Simulation summary

[SCAN0] Al2ZnTe4 (P-42m, No. 111): calculated band gap = 3.18 eV
[vdW-DF3-opt1] Al8AgNi6Ir (Cmmm, No. 65): calculated band gap = 0.00 eV
[rVV10] TiWS3Se (P3m1): calculated band gap = 0.00 eV
[HSE06+D3] TiBr2Cl (Amm2, No. 38), -0.5% biaxial strain in the (100) plane: calculated band gap = 1.70 eV
[v2-sregTM] Rb3RhO4 (I4/mmm), -3% uniaxial strain along [100]: calculated band gap = 0.00 eV
[GW (G0W0@r2SCAN)] HgAgSI (Pmma, No. 51), +2.4% biaxial strain in the (001) plane: calculated band gap = 2.42 eV
[DFT-HSE06] Ni6PtW (P4/mmm, No. 123): calculated band gap = 0.00 eV
[DFT-HSE06] Ta2O5 (Cmmm, No. 65), +3.6% shear strain between [001] and [100]: calculated band gap = 3.66 eV; vs measured: Ta2O5 (phase not stated): band gap = 4.0 eV (n-type)
[PBEsol+DMFT] VReTe4 (Cm), at 4 GPa: calculated band gap = 0.00 eV
[MN12-SX] Al2TeS4 (C2/m): calculated band gap = 2.61 eV
[MS-PBEl] Cu8Ta (I4/mmm, No. 139), on the lattice of TaCo8: calculated band gap = 0.00 eV
[PBEsol+DMFT] CdMnHf2C (P4/mmm, No. 123): calculated band gap = 0.00 eV
[DFT-r2SCAN] GaNb3N (Cmcm, No. 63): calculated band gap = 0.00 eV
[DD-PBE0] Sc2BiSbSe6 (Cm), +1.5% shear strain between [001] and [010] (remark: doubtful: the k-points may have missed a band edge, or a crossing of bands): calculated band gap = 1.37 eV
[optB86b-vdW] Cu3NiBa2Si2 (P3m1, No. 156): calculated band gap = 0.00 eV
[r2SCANh] AgPO3 (R-3, No. 148), on the lattice of AgVO3: calculated band gap = 1.56 eV